Calculated properties

rhombohedral MnCoCa$_3$O$_6$ (space group R$\bar{3}$c, no. 167) was studied in mBJ, where its total magnetic moment per atom equals 0.5 μB/atom.